Computed values

Crystal; Space group; System; Method; Remark; Result
hexagonal KNbO₂; P6₃/mmc, no. 194; -; HSE06; -; "calculated minimum direct energy gap 2.45 eV; calculated SOC-corrected band gap 2.10 eV"
La2Zn3Cl12; C2/c; (021) surface; r2SCAN+rVV10; -; surface formation energy 0.3 J m⁻²
monoclinic KSc₃Ta₂W₂O₁₆; P2/c, no. 13; -; r2SCAN; -; enthalpy of formation -3.1 eV per atom
GdAl7Nb8O32; Pm; -; r2SCAN; the magnetic order is undecided; "site magnetic moment (max.) 6.75 μ_B; spontaneous magnetization 0.14 T; min(E_non-FM) − EFM 0.0 meV per magnetic atom"
rhombohedral Hf₈Ti₂₄CuC₂₀S₁₆(0001) surface; R3m, no. 160; -; r2SCAN; -; "adsorption energy E_ads of H at the r2SCAN level -0.24 eV; energy of adsorption of OH (r²SCAN meta-GGA) 0.82 eV; atomic hydrogen adsorption energy minus OH adsorption energy from the r²SCAN meta-GGA -1.05 eV"
rhombohedral La₇SbO₁₂; R3̄, no. 148; -; r2SCAN+rVV10; -; B0 118 GPa
trigonal ZnSiTeO₆; P312, no. 149; -; DD-RSH-CAM with spin-orbit coupling; -; calculated bandgap energy 6.2 eV
hexagonal Sc₂ZrPb₃B₄; P6̄m2, no. 187; -; r2SCAN; -; enthalpy of formation -0.6 eV per atom